{"formula": "an α-In2Se3-type monolayer of AlInTe3 (Te-Al-Te-In-Te from the bottom)", "case": "the polar form is the one with its fourfold metal below, uniform polarization reversal at fixed lattice, starting with the fourfold metal below and sixfold above, s is the path length over all atoms", "xc": "r²SCAN+rVV10", "remark": "not checked against measurements", "electrostatic potential difference at s = 2.99 Å (top vacuum minus bottom vacuum) [V]": 0.08, "electrostatic potential difference at s = 3.5 Å (top vacuum minus bottom vacuum) [V]": 0.28, "electrostatic potential difference at s = 3.89 Å (top vacuum minus bottom vacuum) [V]": 0.42, "electrostatic potential difference at s = 4.42 Å (top vacuum minus bottom vacuum) [V]": 0.65, "electrostatic potential difference at s = 4.65 Å (top vacuum minus bottom vacuum) [V]": 0.90, "electrostatic potential difference at s = 4.9 Å (top vacuum minus bottom vacuum) [V]": 1.11}